Simulation summary

YFeCd5 in P4/mmm, +1.6% biaxial strain in the (110) plane; HSE06 hybrid DFT (remark: not the ground state); DOS within ~0.4 eV of EF: 0.471 states/eV per atom; largest atomic spin magnetic moment: 3.123 μB
NbCu₇ in No. 225, in the unit cell of CrCu₇; r2SCAN+rVV10; DOS within ~0.2 eV of EF: 0.918 states/eV per atom
Cs₂TlPO₄ in No. 44; r2SCAN meta-GGA; median optical transition energy: 10.42 eV
Rb₂O₈IBr in No. 119, under 10 GPa; HSE06 hybrid DFT; cell parameter a: 5.299 Å; lattice constant c: 13.21 Å; crystal density: 4.528 g/cm^3; average nearest-neighbour interatomic distance: 1.837 Å; distance from rubidium to the closest atom in its first coordination shell: 2.622 Å; longest Rb bond length in the first coordination shell: 3.076 Å
Mn₃CdO₄ in No. 47, in the unit cell of Mg₃CdO₄; r2SCAN meta-GGA; net magnetic moment μ: 1.88 μB per atom
TaV₃Co₄Ge₄ in No. 6; HSE12; DOS within ~0.4 eV of EF: 0.219 states/eV per atom
Cu₄Hg₂SiGeS₈ in No. 38; MS1; calculated bandgap: 0.47 eV
Ta5Fe4Cu in P4/mmm; optB88-vdW; DOS within ~0.2 eV of EF: 0.770 states/eV per atom; spin polarization near EF: 49.05 %; largest atomic spin magnetic moment: 1.070 μB
FeBi₂F₈ in No. 12, (001) biaxial strain, ε = +1.5%; DFT (PBEsol); net magnetic moment μ: 0.36 μB per atom
YOBr in P4/nmm; optB88-vdW; directional harmonic mean hole mass ⟨1/mh*⟩⁻¹: 0.999 m₀
Cs2NaSbClF5 in I4mm, on the lattice of Cs2NaFeClF5; optB88-vdW; calculated lowest direct bandgap: 4.219 eV
Cd₂Hg₂Se₃S in No. 6; DFT (PBEsol) (remark: without LO-TO splitting); maximum zone-center phonon frequency (no LO-TO splitting): 260 1/cm
Mg2PbSnSe4 in P2/m; TASK; directional harmonic mean hole mass ⟨1/mh*⟩⁻¹: 0.297 m₀
Mn₃Pd₄In in No. 139, under 2 GPa; DFT (PBEsol) (remark: not the ground state); net magnetic moment μ: 1.61 μB per atom
MnVSe₃ in No. 11; rVV10; E_f: -0.54 eV per atom
La₂Ru₃CoZn₄ in No. 115; PET-OMat-S (machine-learned potential) (remark: without LO-TO splitting); maximum zone-center phonon frequency (no LO-TO splitting): 266 1/cm